| Crystal | Space group | System | Method | Remark | IP [eV] |
|---|---|---|---|---|---|
| In2Al2S3Se | - | sheet | HSE06@PBE | doubtful | 6.71 |
| BSe | P-3m1 | sheet, 1 layer | HSEsol | - | 6.29 |
| YI3 | R-3 | 2D sheet, 2-layer slab | rev-vdW-DF2 | - | 6.60 |
| YSbS3 | P21/m | (010) surface plane, 10.1 Å slab | r2SCAN meta-GGA | - | 5.15 |